wurtzite Al0.75Sc0.25N with 16.7% In on the cation sublattice, stress-free, Al28Sc12In8N48 SQS supercell, one configuration by DFT-PBEsol (remark: not checked against measurements) → a 3.284 Å, c-axis lattice constant 5.152 Å
InGaZnO4 (amorphous), reaction In-O + H2O → In-OH + H-O of one molecule with one In-O bond, reaction at one typical 2.19 Å bond, where the attacked In has 6 O ligands and the departing O binds 4 In at 108°, 112° and 139° to that bond by r²SCAN on r²SCAN+rVV10 geometries (remark: barely checked against measurements; a learned potential made the glass; probably about 0.2 eV too low, to judge by coupled cluster on molecules; the search is unsure in glasses with a metal; the attacked bond doesn't fully break) → ΔE‡ (relative to the separated gas molecule and glass) 1.38 eV
gas-phase reaction Ge(NEtMe)4 + NH3 → Ge(NH2)(NEtMe)3 + HNEtMe by ωB97M-V//PBE0-D3(BJ) (remark: not checked against measurements; the barrier from the reactants' complex may be much higher) → one-step activation enthalpy at 298 K relative to the separated reactants 135.5 kJ mol⁻¹, one-step free-energy barrier at T = 298 K and p = 1 bar, measured from the isolated reactants 181 kJ mol⁻¹, one-step free-energy barrier at T = 500 K and p = 1 bar, measured from the isolated reactants 212 kJ mol⁻¹, one-step free-energy barrier at T = 700 K and p = 1 bar, measured from the isolated reactants 242 kJ mol⁻¹
interstitial Ir atom in amorphous hydrogenated silicon nitride, a-SiN:H, containing 20 at.% H, defect charge +3, energetically preferred site of each cell, arithmetic mean over cells by DFT-r2SCAN (remark: this method missed its lab check; the glass is a bond-switching model) → dNN of Ir 1.59 Å
interstitial hydrogen in amorphous indium gallium oxide (In:Ga = 1:1), independent structural model 5 with 180 atoms by DD-PBE0 + transition-state theory with r²SCAN prefactors (remark: a learned potential made the glass; the activation energy is too high, to judge by measurements) → Ea of defect diffusion in charge state +1, 100–400 °C 1.40 eV, common logarithm of the pre-exponential diffusion constant D₀ in cm² s⁻¹, charge state +1, 100 to 400 °C -0.4
gas-phase dissociative ionization e⁻ + nPrCHO → CH3CH2CHCHO + H⁺ + 2 e⁻, parent molecule: butanal by CCSD(T)//ωB97X-D3(BJ) → thermochemical threshold at 0 K 17.45 eV
diamond cubic Si, O interstitial, charge 0, C2 symmetry, local vibrational mode: the highest of 2, an asymmetric Si-O-Si stretch by RPBE at r²SCAN's lattice → ω_harm (64-site cell, 1 k-point) 1074 cm^-1
freestanding Hf0.5Zr0.5O2 membrane with (101) faces and 6 cation layers, derived from the tetragonal P42/nmc polymorph, indexed on a 3.6 × 3.6 × 5.2 Å cell, Hf and Zr in alternate planes, bare, doped with 2 Y for Hf and 1 O vacancy per 45 Å² cell, dopants in the outermost cation layer by r²SCAN on r²SCAN+rVV10 geometries (remark: the same calculation in r2SCAN+rVV10 missed its lab check; the doped film is only metastable; the doped film is only metastable with the dopants in the middle) → E_seg (vs. film center, negative = favorable) -0.642 eV per Y
gaseous Sb2, name: diantimony by ωB97M-V//ωB97X-D3(BJ) → proportion of Sb 5p character in the extra electron's orbital in the optimised anion structure 98 %, root-mean-square orbital radius r_rms of the excess electron (relaxed anion) 2.4 Å
amorphous indium gallium zinc oxide with an atomic ratio of In:Ga:Zn = 1:2:1, O atom (bonded to 2 Ga and 1 Zn; 3.48 Å from the defect) at interstitial H (charge -1; as a hydroxyl; nearest metals Zn at 2.3 Å, Zn at 2.4 Å, Ga at 2.5 Å, In at 2.7 Å and In at 3.0 Å) by HSE06 on r²SCAN geometries (remark: such values missed their lab check; a learned potential made the glass; metals trap two of the electrons, and in HSE06 such forms are almost never as stable as charge +1) → oxygen-17 quadrupolar coupling C_Q 5.43 MHz
decomposition of surface-bound BH2 to surface-bound BH and hydrogen adatom on Cu(111) by harmonic transition-state theory on rev-vdW-DF2 (remark: this method missed its lab check on barriers) → log10 k_fwd (s⁻¹) at 200 °C 8.2, log10 k_fwd (s⁻¹) at 300 °C 9.0, log10 k_fwd (s⁻¹) at 400 °C 9.6, base-10 logarithm of the per-site reverse rate constant in s⁻¹ at 300 °C and unit coverages 11.2
initially bare Y2O3(111) slab in the bixbyite structure with 3.1 O/nm² removed and 2 Cl added in place of each, simulation cell with a 1.94 nm² cross-section parallel to the surface by r²SCAN+rVV10 (remark: a rebuilt layer, which a real surface needn't reach; from a provisional projection) → baseline mean ICOHP per surviving Y–O back bond, prior to modification, surface Y that goes on to bond 2 added Cl -3.76 eV, final-state average ICOHP of the unbroken back bonds to O of surface Y atoms having 2 added Cl neighbors -3.78 eV
α-cristobalite SiO2(101) surface with 4.9 single silanol groups per nm², gain peak (mostly the umbrella of CH3 bonded to C) in the infrared difference spectrum (after less before, reacting groups only, field normal to the surface, 20 cm-1 line width) of the step O-H* + Si(nPr)Cl3 → O-Si(nPr)Cl2* + HCl, cell covering 1.6 square nanometres by r²SCAN+rVV10 (remark: such values missed their lab check in r2SCAN+rVV10; the product may have lower forms) → harmonic frequency ω 1394 cm^-1
reaction AlH3(N(CH3)3)* → AlH2(N(CH3)3)* + H* on Al-terminated θ-CuAl2(001) precovered with 2.2 acac per nm², 1.83 nm² cell, acac: acetylacetonate by optB88-vdW//rev-vdW-DF2 (remark: the same calculation in rev-vdW-DF2 missed its lab check on clean surfaces' barriers; the surface itself rearranges; the layer rearranges into a higher form than its reference, and a lower one may exist; the layer has a lower arrangement that the search missed; the barrier may be too high, as the path starts above the reactants' lowest state) → energy barrier for the surface reaction from the adsorbed initial state 1.41 eV
gaseous AsS2, name: arsenic disulfide by r²SCAN-D4//ωB97X-D3(BJ) (remark: not checked against measurements) → vertical ionization potential 9.29 eV, first adiabatic ionization energy (cation relaxes to a rearranged structure) 8.13 eV, EA_vert 2.76 eV, adiabatic electron affinity Eea 3.14 eV, VDE of the anion 3.26 eV
ZrF4(100) in the β phase, reaction Zr* + F* + Hacac(g) → Zr(acac)* + HF(g) at a top Zr atom (originally bonded to 6 F), simulation cell with a 1.54 nm² cross-section parallel to the surface by rev-vdW-DF2//r²SCAN+rVV10 (remark: not checked against measurements) → energy change on ligand uptake -0.87 eV
gaseous Ta(SiMe3)Cl4 by PBE0-D3(BJ) → dipole moment 1.60 D, HOMO energy level -7.23 eV, theoretical H-L gap 4.26 eV, zero-point vibrational energy 306.9 kJ mol⁻¹, standard-state entropy at 298 K 538 J/(mol K), harmonic frequency of the strongest IR band 857 cm^-1
4H-SiC (space group P63mc), B on Si's site next to interstitial C, 4H polytype, charge 0, spin 1/2, on the hexagonal site of Si, about Cs symmetry, nucleus: Si with 4 C at 1.86 to 1.89 Å, 2.65 Å from the atom with the most spin, mean of 2 alike by r²SCAN on HSE06 geometries → ∫(ρ↑ − ρ↓) dV over the atom's Voronoi cell 0.031 electrons
isolated Ga atom on substrate-free 1T-HfS2 single layer with a cross-layer S vacancy pair on nearest-neighbour top and bottom sites by RPBE on r²SCAN+rVV10 geometries (remark: the same calculation in r2SCAN+rVV10 missed its lab check; may not be converged) → transition-state energy for penetration relative to the free atom -0.99 eV, saddle-point energy for permeation through the sheet, relative to an adatom on the pristine sheet 0.84 eV
gaseous InMe(iPr), name: isopropyl(methyl)indium by ωB97M-V//ωB97X-D3(BJ) → cation energy change on optimisation from the neutral molecule's geometry -1.01 eV, negative-ion energy change on relaxing from the neutral's geometry -0.33 eV
TiB2 (space group P6/mmm), Al on Ti's site by DFT-r2SCAN (remark: not checked against measurements; may not be converged with the cell's size) → solution energy of Al relative to bulk Al and bulk Ti 3.44 eV
gas-phase oxidative addition Mo(CH2CHCH2)Cp(CO) + CH3OH → MoH(CH2CHCH2)(CH3O)Cp(CO) by ωB97X-D3(BJ) → r(O···H) in the product (cleaved bond) 2.44 Å, MBO of the broken O–H bond in the product 0.00, length of the newly formed Mo–O bond in the product 2.05 Å, Mayer's bond order for the new molybdenum-oxygen bond in the reaction product 0.72, length of the newly formed Mo–H bond in the product 1.68 Å, Mayer's bond order for the new molybdenum-hydrogen bond in the reaction product 0.89
InP (space group P6_3mc, #186), cubic stacking band of 4 layers on (0001), both interfaces combined by HSE06 on r²SCAN geometries → −eΔφ across the fault, going toward the cation face (φ = electrostatic potential) -0.068 eV
an isolated pair of neutral Se and Zr atoms, lowest electronic state found, relative to the separate atoms by scalar-relativistic PBE0 (remark: not checked against measurements) → V(r = 0.7 Å) 650.8 eV, V(r = 0.8 Å) 399.6 eV, V(r = 0.9 Å) 256.9 eV, V(r = 1 Å) 168.5 eV, V(r = 1.1 Å) 111.0 eV, V(r = 1.2 Å) 73.18 eV